Simulation summary

* monoclinic Mg4In3Ga2 in C2/m: r²SCAN plasma frequency 6.29 eV, rms Fermi velocity ⟨v_F²⟩^(1/2) 10.4 ×10⁵ m/s, resistivity–mean free path product (ρλ) 13.9 ×10⁻¹⁶ Ω m², ħω_p,min 4.45 eV, largest principal value of ωp 7.23 eV, resistivity × MFP along the best axis 10.9 ×10⁻¹⁶ Ω m²
* monoclinic Cs2ThPu3O12 in C2/m: r²SCAN net spin moment 0.33 Bohr magnetons per atom
* Co2PdGe2 in P4/mbm: r²SCAN ρλ along the worst axis 20.7 ×10⁻¹⁶ Ω m²
* orthorhombic C4H2BrIN2 in Pnma: r2SCAN+rVV10 Br quadrupolar coupling constant CQ (absolute value) 579 MHz, highest Br NQR frequency 290 MHz
* hexagonal CaLaPd8B2 in P6/mmm: r²SCAN nearest-neighbour Pd–B distance 2.18 Å, distance between nearest palladium atoms 2.74 Å, nearest-neighbour La–Pd distance 3.12 Å, nearest-neighbour Ca–Pd distance 3.16 Å
* Rb6CdF8 in Fm-3m: r²SCAN energy above the ground-state hull 14 meV per atom, cohesive energy per atom 3.65 eV per atom, crystallographic density Dx 3.78 g cm⁻³
* monoclinic Rh6PtSn in C2/m: r²SCAN C44 127 GPa, C55 89.7 GPa, C66 122 GPa, C15 -25.2 GPa, C25 -5.6 GPa, C35 18.1 GPa
* hexagonal Ti2ZnN in P6_3/mmc: r²SCAN spectral position of the reflectivity minimum 550 nm, reflectance at the dip minimum 46 %